Computed values

| Formula | Symmetry | System | Theory | Volume per atom [Å³/atom] |
|---|---|---|---|---|
| CdInAlO₄ | No. 160 | -1% axial strain in the [0001] direction | GGA-PBE | 13 |